At the HISS level, a Mg dopant on a Si site paired with a B dopant on a C site in 4H-SiC (quasi-cubic (k) C and Si sites, total magnetic moment 0 μ_B for q = -1 and 1 μ_B for q = -2, metastable configuration for q = -1) (remark: such values missed their lab check) shows an E(q = -1, R_eq of q = -2) − E(q = -1, R_eq of q = -1) of 0.47 eV, a Huang–Rhys factor in charge state -1, starting from the geometry of charge state -2 of 6.7, an energy of the effective phonon mode at charge -1, 1D configuration coordinate for the -1/-2 transition of 63 meV, an E(q = -2, R_eq of q = -1) − E(q = -2, R_eq of q = -2) of 0.51 eV, a Huang–Rhys factor in charge state -2, starting from the geometry of charge state -1 of 6.8 and an energy of the effective phonon mode at charge -2, 1D configuration coordinate for the -1/-2 transition of 69 meV.
According to HISS, a Ta dopant on an Al site in α-Al₂O₃ in R-3c (total magnetic moment 0 μB for q = +2 and 1 μB for q = +1) (remark: such values missed their lab check) has an E(q = +2, R_eq of q = +1) − E(q = +2, R_eq of q = +2) of 1.28 eV, a Huang–Rhys factor in charge state +2, starting from the geometry of charge state +1 of 16, an energy of the effective phonon mode at charge +2, 1D configuration coordinate for the +2/+1 transition of 74 meV, an E(q = +1, R_eq of q = +2) − E(q = +1, R_eq of q = +1) of 1.30 eV, a Huang–Rhys factor in charge state +1, starting from the geometry of charge state +2 of 16 and an energy of the effective phonon mode at charge +1, 1D configuration coordinate for the +2/+1 transition of 73 meV.
According to HISS, a Si vacancy paired with a P dopant on a Si site in alpha-quartz SiO₂ in P3₂21 (total magnetic moment 1 μB for q = 0 and 0 μB for q = -1, metastable configuration at q = 0) (remark: such values missed their lab check) has an E(q = 0, R_eq of q = -1) − E(q = 0, R_eq of q = 0) of 1.51 eV, a Huang–Rhys factor in charge state 0, starting from the geometry of charge state -1 of 25, an energy of the effective phonon mode at charge 0, 1D configuration coordinate for the 0/-1 transition of 52 meV, an E(q = -1, R_eq of q = 0) − E(q = -1, R_eq of q = -1) of 2.00 eV, a Huang–Rhys factor in charge state -1, starting from the geometry of charge state 0 of 30 and an energy of the effective phonon mode at charge -1, 1D configuration coordinate for the 0/-1 transition of 62 meV.
At the DFT-HSE06 level, a C dopant on an O site in baddeleyite (ZrO₂) (O site in a shell of 3 Zr, mean radius 2.09 Å, charge states +5 and +4 with net moments of 1 μB and 0 μB respectively, the +4 state being metastable) (remark: it has rearranged away from the named sites; one charge is never the lowest (negative U); such values missed their lab check) shows an E(q = +5, R_eq of q = +4) − E(q = +5, R_eq of q = +5) of 1.69 eV, a Huang–Rhys factor in charge state +5, starting from the geometry of charge state +4 of 46, an energy of the effective phonon mode at charge +5, 1D configuration coordinate for the +5/+4 transition of 33 meV, an E(q = +4, R_eq of q = +5) − E(q = +4, R_eq of q = +4) of 1.66 eV, a Huang–Rhys factor in charge state +4, starting from the geometry of charge state +5 of 34 and an energy of the effective phonon mode at charge +4, 1D configuration coordinate for the +5/+4 transition of 45 meV.